Crystal	Case	Theory	Remark	Segregation energy from the same sort of site in bulk RuAl (negative if bound) (most stable site) [eV]
interstitial N at the Σ9 (221)[1-10] symmetric tilt grain boundary in CsCl-type RuAl	1.25 solute atoms per nm²	PBEsol	not checked against measurements	-0.68